Simulation summary

Calculations on the Si dangling bond backed by Si_2O, with added OH, in the interface region of HfSiO₄ on a Si(001) substrate (top interface HfSiO₄/Si(001), no. 1, 0.7 Å on the Si side) with hybrid DFT (HSE06) (remark: one site in one model; the site was built around H, so may be tight; a lower structure may be missing; not checked against measurements) yield a reaction energy for passivation exchanging atoms with gas-phase O₂ and H₂, Fermi level at mid-gap of Si, exothermic negative of -4.52 eV and a ΔE_pass (from H₂O, 1/2 H₂ released, E_F at Si midgap, negative if exothermic) of -1.91 eV.